Simulation summary

| Compound | Space group | Theory | Remark | Result |
|---|---|---|---|---|
| orthorhombic V3W2Si3 | Ibam, No. 72 | DFT (r2SCAN) | - | states at the Fermi level 0.65 per eV per atom |
| tetragonal CrMn3Rh12 | P4/mmm, No. 123 | DFT (r2SCAN) | - | volume 13.7 Å³/atom |
| monoclinic NiPdTaTe3 | P2_1/m, No. 11 | r2SCAN+rVV10 | metallic, and in good metals electrons carry most of the heat | bulk over shear modulus 2.05; longitudinal sound speed 2.66 km/s; transverse sound speed 1.45 km/s; mean sound speed 1.61 km/s; Debye temperature 167 K; minimum lattice thermal conductivity 0.37 W/(m K) |
| monoclinic MgZr5In6 | C2/m, No. 12 | DFT (r2SCAN) | - | field gradient Vzz (Mg) 1.23 ×10²¹ V/m²; field gradient's asymmetry (Mg) 0.28; quadrupole coupling size (Mg) 5.92 MHz; highest NQR line (Mg) 1.75 MHz |
| SrAgSbTe3 | P21/m | r2SCAN+rVV10 | - | distance to the next valence band 0.14 eV |
| monoclinic Zn(NH3)2Se4 | P2_1, No. 4 | r2SCAN+rVV10 | - | mean Bader charge (Zn) 0.99 e; mean Bader charge (N) -1.19 e; mean Bader charge (H) 0.42 e; mean Bader charge (Se) -0.28 e |
| Sc4Zn3In | R-3m | DFT (r2SCAN) | - | shear modulus 44.6 GPa; Young's modulus 113 GPa; Poisson ratio 0.26; density 5.23 g/cm³; hydrostatic bulk modulus 79.5 GPa; universal anisotropy index 1.9 |
| rhombohedral Ca2Pt3Al | R-3m, No. 166 | DFT (r2SCAN) | - | mean Bader charge (Ca) 1.38 e; mean Bader charge (Pt) -1.50 e; mean Bader charge (Al) 1.75 e |
| SrZrGe2O7 | C2 | DFT (r2SCAN) | - | mean Bader basin volume (Sr) 16.9 Å³; mean Bader basin volume (Zr) 10.4 Å³; mean Bader basin volume (Ge) 7.9 Å³; mean Bader basin volume (O) 15.8 Å³ |
| hexagonal Sr2PtAuP2 | P-6m2, No. 187 | DFT (r2SCAN) | - | formation energy -1.15 eV/atom |
| monoclinic Cs6H3IBr2 | C2/m, No. 12 | r2SCAN+rVV10 | - | hole mass (along b) 9.4 m_e; hole mass (at 17° from the normal to the ab plane) 13 m_e; hole mass (at 17° from a) 18 m_e |
| NaCuP2O7 | Cc | DFT (r2SCAN) | - | distance to the next valence band 0.11 eV |